{"formula": "Ni3Mg5O8", "sg": "#166", "case": "spins parallel", "xc": "LDA", "net spin moment [μB/atom]": 0.38}
{"formula": "MnNiCa3O6", "sg": "#167", "case": "-1.2% biaxial strain in the (11-20) plane", "xc": "PBEsol+U", "remark": "not the ground state", "net spin moment [μB/atom]": 0.45}